{"formula": "monoclinic Ba2GaGeP", "sg": "P2_1/m, #11", "xc": "r2SCAN+rVV10", "volume [Å³ per atom]": 32.0}
{"formula": "rhombohedral YbSbO3", "sg": "R-3, #148", "xc": "DFT-r2SCAN", "volume [Å³ per atom]": 15.1}
{"formula": "Ca2MgN", "sg": "R-3m", "xc": "DFT-r2SCAN", "volume [Å³ per atom]": 24.0}
{"formula": "orthorhombic Tl2CuCl2F2", "sg": "Cmce, #64", "xc": "r2SCAN+U+rVV10", "volume [Å³ per atom]": 21.1}
{"formula": "tetragonal CuMgFeF6", "sg": "P4_2nm, #102", "xc": "r2SCAN+U", "volume [Å³ per atom]": 11.4}
{"formula": "CoRu2Ir9", "sg": "P4/mmm", "xc": "DFT-r2SCAN", "volume [Å³ per atom]": 13.9}
{"formula": "monoclinic Pd2SnSi", "sg": "P2_1/m, #11", "xc": "DFT-r2SCAN", "volume [Å³ per atom]": 17.4}
{"formula": "CaSn", "sg": "Cmcm", "xc": "DFT-r2SCAN", "volume [Å³ per atom]": 30.3}
{"formula": "tetragonal Ta4RhSi", "sg": "P4/mcc, #124", "xc": "DFT-r2SCAN", "volume [Å³ per atom]": 16.6}
{"formula": "monoclinic Cs3HIF", "sg": "P2_1/m, #11", "xc": "r2SCAN+rVV10", "volume [Å³ per atom]": 37.6}
{"formula": "cubic Ne", "sg": "Fm-3m, #225", "xc": "r2SCAN+rVV10", "volume [Å³ per atom]": 16.3}
{"formula": "orthorhombic Sr2YFeO5", "sg": "Cmc2_1, #36", "xc": "r2SCAN+U", "volume [Å³ per atom]": 14.4}